First-principles data

oxygen vacancy in amorphous Ga–Zn–O (Ga:Zn = 2:1), 168-atom model no. 1 / HSE06 + transition-state theory with r2SCAN prefactors (remark: a learned potential made the glass; not checked against measurements) / log10 of the defect's diffusivity in cm²/s (at 100 °C, Fermi level at the conduction band minimum, with trapping at charge 0) -32.9 / log10 of the defect's diffusivity in cm²/s (at 200 °C, Fermi level at the conduction band minimum, with trapping at charge 0) -26.1 / log10 of the defect's diffusivity in cm²/s (at 300 °C, Fermi level at the conduction band minimum, with trapping at charge 0) -21.6 / log10 of the defect's diffusivity in cm²/s (at 400 °C, Fermi level at the conduction band minimum, with trapping at charge 0) -18.5
a-SiO2 (4.1 OH/nm²), reaction [C2H3O2]* + Ti(NMe2)4 → NMe2* + [C2H3O2]Ti(NMe2)3 (Ti(NMe2)4 = tetrakis(dimethylamido)titanium) at a full inhibitor layer of acetic acid (bound by AcOH + OH* → C2H3O2* + H2O; 3.4 per nm²), less one molecule per cell,, surface cell area 1.45 nm² / rev-vdW-DF2//r2SCAN+rVV10 (remark: not checked against measurements; one patch of a glass that a learned potential made; the slab has a lower form) / reaction energy (from the separated reactants to the adsorbed products) -1.19 eV
SiF3(ads) → SiF2(ads) + F(ads) on hexagonal MoSi2(10-11) (Si termination) / rev-vdW-DF2 (remark: this method missed its lab check) / activation barrier from the adsorbed reactant 0.06 eV
monoclinic hafnium oxide, interstitial Hf, ground-state structure at each charge state q / HSEsol (remark: a doubtful state; not checked against measurements) / transition level above valence band (+4/+3) 3.21 eV / pressure coefficient of the transition level's height above the valence band (+4/+3) -6 meV/GPa / pressure coefficient of the transition level's depth below the conduction band (+4/+3) 17 meV/GPa